Pb3SnSeTe3 (P4/mmm, #123), +1% uniaxial strain along [110]; DFT (PBEsol); calculated energy gap: 0.00 eV
indium gallium oxide (InGaO3) (P6_3/mmc, #194); GLLB-SC; calculated energy gap: 3.21 eV; vs observed: InGaO3 (β-Ga2O3 type, C2/m): band gap 3.3 eV (approximate)